Simulation summary

AgC$_{2}$LiMgO$_{6}$ (No. 1)
functional: GGA-PBEsol
mixing enthalpy with respect to R$\bar{3}$ Ag$_{2}$MgC$_{2}$O$_{6}$ and R$\bar{3}$ Li$_{2}$MgC$_{2}$O$_{6}$: 20.38 meV/atom